## full-Heusler Co2FeAl
DFT-r2SCAN results
magnetic moment per atom: 1.25 Bohr magnetons per atom
experimental value: saturation moment per atom 1.24 μB (Heusler)

## cristobalite-type BAsO4 [I-4, no. 82]
PBEsol, with the gap widened to HSE06's results
high-frequency dielectric constant with the band gap corrected to the HSE06 value: 2.7
static permittivity ε_s (HSE06-corrected band gap): 5.3